DFT results

ruthenium aluminide, (110)-cut slab, ≈12-Å-thick layer by r2SCAN meta-GGA => work function 4.75 eV
TaNi2, (110)-cut slab, approximately 11 Å thick, with Fe on the outermost Ni sites by DFT-LDA => work function 5.21 eV
PtCuAl3 in P3m1, (11-20) surface, 6.4 Å film by GGA-PBE => work function 4.60 eV
Ta3Ge4Si2 in C2, (001) surface, 6.7 Å film by GGA-PBEsol => work function 4.36 eV
B2 ScAg in Pm-3m, (110) surface, 9.7 Å film by GGA-PBE => work function 3.60 eV
AgCu (11-20) surface in P3m1, t_film = 6.9 Å by GGA-PBEsol => work function 4.38 eV
tungsten, (111)-cut slab, approximately 7 Å thick, with Fe on the outermost W sites by DFT-LDA => work function 4.67 eV
AlBP2 (010) surface in Cm, t_film = 8.3 Å by GGA-PBEsol => work function 5.05 eV
CuAl4 (001) surface in C2/m, t_film = 5.9 Å by r2SCAN meta-GGA => work function 4.45 eV
tetragonal tungsten disilicide (001) surface, t_film = 15.6 Å by GGA-PBEsol => work function 4.53 eV; vs experiment: WSi2 (I4/mmm): work function 4.62 eV
TaNiSi (110) surface in F-43m, t_film = 7.9 Å by GGA-PBEsol => work function 4.91 eV
niobium diselenide, nanosheet by GGA-PBEsol => work function 4.96 eV
2H-niobium disulphide, nanosheet, N = 4 layers by r2SCAN meta-GGA => work function 6.24 eV
TiCrSb2, (10-10)-cut slab, ≈14-Å-thick layer by DFT-LDA => work function 4.92 eV
LiAg (001) surface in I41/amd, t_film = 9.1 Å by PBEsol+D3 => work function 3.38 eV
L12 Fe3Pt (111) surface, t_film = 6.5 Å by r2SCAN meta-GGA => work function 4.88 eV
WP2 in Cmc21, (010) surface, 11.1 Å film by GGA-PBEsol => work function 4.94 eV
Cs4PF (100) surface in Pmn21, t_film = 8.5 Å by GGA-PBEsol (remark: doubtful) => work function 1.80 eV
B20 nickel monosilicide (001) surface, t_film = 4.5 Å by GGA-PBE => work function 4.73 eV; vs experiment: NiSi (Pnma): work function 4.82 eV
TaNb3O8 (010) surface in Cmmm, t_film = 3.5 Å by GGA-PBEsol => work function 5.49 eV
WRuO4 (010) surface in Cmmm, t_film = 13.7 Å by GGA-PBEsol => work function 5.37 eV
Ba2TiNbS6 (10-10) surface in P-3m1, t_film = 17.5 Å by WC => work function 3.58 eV
ThNi, (100)-cut slab, ≈14-Å-thick layer by DFT-LDA => work function 3.00 eV
Al3In (100) surface in I4/mmm, t_film = 8.4 Å by GGA-PBEsol => work function 4.26 eV